{"compound": "alpha-quartz SiO2", "space_group": "P3221", "system": "Mg on Si's site next to interstitial Na", "method": "PBE0", "(−1/0) acceptor level above the valence band [eV]": 2.59}
{"compound": "cubic scandium oxide", "space_group": "Ia3̄, cubic", "system": "nitrogen-zirconium pair (N_O–Zr_Sc)", "method": "r²SCAN", "metastable (+3/+4) transition level above the valence band [eV]": 0.07, "metastable (−1/0) acceptor level above the valence band [eV]": 4.67, "metastable (−2/−1) double acceptor level above the valence band [eV]": 4.61}
{"compound": "gallium nitride", "system": "zinc hopping between interstitial positions, charge state +2", "method": "HSE", "remark": "this method missed its lab check", "migration energy barrier E_m within the (0 0 1) plane [eV]": 1.14}
{"compound": "Ag₂Ta₄O₁₁", "space_group": "R3̄c, rhombohedral", "system": "hydrogen interstitial (Hᵢ)", "method": "DD-RSH-CAM", "(−1/+1) transition level above the valence band [eV]": 4.23, "(−1/+1) transition level below the conduction band [eV]": 0.87}
{"compound": "Y₂ZnS₄", "space_group": "Pnma, orthorhombic", "system": "zinc-on-yttrium antisite defect (Zn_Y), at (0, 0, 0), Wyckoff 4a", "method": "r²SCAN with HSE06 band edges", "number of unpaired electrons in the +3 charge state": 0.00, "number of unpaired electrons in the 0 charge state": 1, "number of unpaired electrons in the -1 charge state": 0.00}
{"compound": "Sr₃W₂O₉", "space_group": "C2/c, monoclinic", "system": "lanthanum-for-strontium substitution (La_Sr), Wyck. 4e, frac. coords [0, 0.24, 0.25]", "method": "r²SCAN with HSE06 band edges", "remark": "further charges may be stable", "(0/+1) donor level above the valence band [eV]": 3.71, "(0/+1) donor level below the conduction band [eV]": 0.59}
{"compound": "chalcopyrite AgAlS2", "space_group": "I-42d", "system": "Sm on Ag's site", "method": "r²SCAN with HSE06 band edges", "zero-phonon energy for hole capture at a centre of charge +1 [eV]": 2.20, "lattice reorganization energy λ (h⁺ capture, initial q = +1) [eV]": 0.36, "average phonon energy for hole capture in charge state +1 [meV]": 28, "ΔE_b (classical, nonradiative hole capture, q = +1) [eV]": 2.33, "peak emission energy E_em for hole capture at charge +1 (if radiative) [eV]": 1.84, "emission bandwidth at 300 K for hole capture by a center of charge +1 [eV]": 0.34}
{"compound": "ordered zinc-blende In₀.₅Ga₀.₅As", "system": "nitrogen hopping between interstitial positions, charge state 0, unpaired electrons: 1", "method": "HSE", "remark": "In r2SCAN, at the highest saddle, a mostly filled level lies 0.45 eV above the host's conduction edge, so with that method's gap the defect may not hold this charge there", "migration energy barrier E_m within the (0 0 1) plane [eV]": 0.80}
{"compound": "MgBe2S3", "space_group": "Cc", "system": "Li on Mg's site", "method": "r²SCAN with HSE06 band edges", "(−1/0) acceptor level above the valence band [eV]": 0.97, "(−1/0) acceptor level below the conduction band [eV]": 3.14}
{"compound": "monoclinic hafnium oxide", "system": "aluminum-lithium pair (Al_Hf–Liᵢ)", "method": "HSE", "net spin moment at charge +1 [μ_B]": 1, "net spin moment at charge 0 [μ_B]": 0}
{"compound": "tungstenite (tungsten disulfide)", "space_group": "P6₃/mmc, hexagonal", "system": "phosphorus-for-tungsten substitution (P_W)", "method": "r²SCAN+rVV10 with HSE06 band edges", "number of unpaired electrons in the 0 charge state": 1, "number of unpaired electrons in the -1 charge state": 0.00}
{"compound": "CuAl₃P₂Se₂", "space_group": "P4̄m2, tetragonal", "system": "aluminum monovacancy (V_Al), Wyckoff position 2f (0.5, 0.5, 0.26), growth conditions most favorable for the defect", "method": "r²SCAN with HSE06 band edges", "remark": "further charges may be stable", "defect formation energy at the valence band maximum (q = -2) [eV]": 4.91, "defect formation energy at the valence band maximum (q = -3) [eV]": 6.04}